formula; space group; theory; result
orthorhombic tungsten digermanide; Pnma; r2SCAN meta-GGA; "W 5d projected DOS at the Fermi level (states/eV per W atom) 0.28; Ge 4s projected DOS at the Fermi level (states/eV per Ge atom) 0.002; Ge 4p projected DOS at the Fermi level (states/eV per Ge atom) 0.019"
orthorhombic Ga4Zn4Y3; Immm; r2SCAN meta-GGA; "Y 4d projected DOS at the Fermi level (states/eV per Y atom) 0.94; Zn 3d projected DOS at the Fermi level (states/eV per Zn atom) 0.014; Ga 4s projected DOS at the Fermi level (states/eV per Ga atom) 0.013; Ga 4p projected DOS at the Fermi level (states/eV per Ga atom) 0.34"
monoclinic PtNi3O6; P2_1/c; r²SCAN+U; "Ni 3d projected DOS at the Fermi level (states/eV per Ni atom) 0.20; Pt 5d projected DOS at the Fermi level (states/eV per Pt atom) 0.46; O 2p projected DOS at the Fermi level (states/eV per O atom) 0.32"
tetragonal GaRh2CaGe; I4mm; r2SCAN meta-GGA; "Ca 3d projected DOS at the Fermi level (states/eV per Ca atom) 0.33; Rh 4d projected DOS at the Fermi level (states/eV per Rh atom) 0.35; Ga 4s projected DOS at the Fermi level (states/eV per Ga atom) 0.072; Ga 4p projected DOS at the Fermi level (states/eV per Ga atom) 0.29; Ge 4s projected DOS at the Fermi level (states/eV per Ge atom) 0.050; Ge 4p projected DOS at the Fermi level (states/eV per Ge atom) 0.34"
cubic AlCr4Mo; F-43m; r2SCAN meta-GGA; "Mo 4d projected DOS at the Fermi level (states/eV per Mo atom) 0.35; Cr 3d projected DOS at the Fermi level (states/eV per Cr atom) 0.65; Al 3p projected DOS at the Fermi level (states/eV per Al atom) 0.087"
orthorhombic PtYGeSi; Cmcm; r2SCAN meta-GGA; "Y 4d projected DOS at the Fermi level (states/eV per Y atom) 0.39; Pt 5d projected DOS at the Fermi level (states/eV per Pt atom) 0.14; Ge 4s projected DOS at the Fermi level (states/eV per Ge atom) 0.029; Ge 4p projected DOS at the Fermi level (states/eV per Ge atom) 0.20; Si 3p projected DOS at the Fermi level (states/eV per Si atom) 0.15"
tetragonal ZnPtMg2Ba; I4mm; r2SCAN meta-GGA; "Ba 5d projected DOS at the Fermi level (states/eV per Ba atom) 0.85; Pt 5d projected DOS at the Fermi level (states/eV per Pt atom) 0.14; Zn 3d projected DOS at the Fermi level (states/eV per Zn atom) 0.007"
orthorhombic Ga4CoCa; Pmma; r2SCAN meta-GGA; "Ca 3d projected DOS at the Fermi level (states/eV per Ca atom) 0.18; Co 3d projected DOS at the Fermi level (states/eV per Co atom) 0.49; Ga 4s projected DOS at the Fermi level (states/eV per Ga atom) 0.022; Ga 4p projected DOS at the Fermi level (states/eV per Ga atom) 0.19"